First-principles data

## Co3PdNi2(110) surface (P4/mmm, tetragonal), film thickness 3.5 Å
r2SCAN results
density of states within about 0.2 eV of the Fermi energy: 0.998 states/eV per atom
spin polarization around the Fermi energy: -72.98 %
largest local spin magnetic moment μ_spin: 2.179 μB

## LuScV3O8 (Cm, monoclinic)
PBEsol results
enthalpy of formation: -2.89 eV/atom